Compound & System & Method & Remark & Result \\
\hline
a-In–Ga–Zn–O with cation ratio In:Ga:Zn = 2:3:1 & O atom (bonded to 2 In and 2 Ga at 1.86 to 2.62 Å), defect-free, quenched sample 3 & r²SCAN with semicore states & such values missed their lab check; a learned potential made the glass & ¹⁷O quadrupole coupling constant (C_Q) -2.91 MHz \\
gas-phase dissociation MoCl(NCMe)⁻ (rearranged) → MoCl⁻ + MeCN & NCMe: acetonitrile & ωB97M-V//ωB97X-D3(BJ) & not checked against measurements; the ion may have a lower form; a ground state's spin is unsure & ΔE_diss(0 K) 1.70 eV \\
elementary step *CH₃NH₂ → *CH₂NH₂ + *H on tetragonal-phase MoSi₂(110) with mixed Mo/Si termination & - & rev-vdW-DF2 & this method missed its lab check & activation energy (E_a) relative to the adsorbed reactant state 1.44 eV; saddle-point energy with respect to the gaseous reactant 0.07 eV \\
modified H:Si(111), 1 ML H on top Si sites plus 5.2 H per nm² & recoil ejection of H from the surface, kick along the outward normal to the H atom, which has 1 H-Si bond to the surface and is outermost, 1.15 nm² cell at 0 K, one trajectory after a recoil of 4.29 eV & r²SCAN molecular dynamics & - & hydrogen height increase Δh at 1.92 fs 0.54 Å; hydrogen height increase Δh at 4.08 fs 1.06 Å; hydrogen height increase Δh at 6.82 fs 1.56 Å; hydrogen height increase Δh at 11.21 fs 2.05 Å; hydrogen height increase Δh at 20.06 fs 2.52 Å \\